DFT results

[r2SCAN] orthorhombic N3TiZr2 (space group Immm, no. 71): shear modulus = 161 GPa, Young's modulus = 402 GPa
[r2SCAN] tetragonal Al3Fe4Mn (space group P4/mmm, no. 123): shear modulus = 65 GPa, Young's modulus = 166 GPa
[r2SCAN] KLiZnP2O7 (space group P21/c): shear modulus = 22 GPa, Young's modulus = 57 GPa
[r2SCAN] La2Rh2Au (space group P4/mbm): shear modulus = 21 GPa, Young's modulus = 58 GPa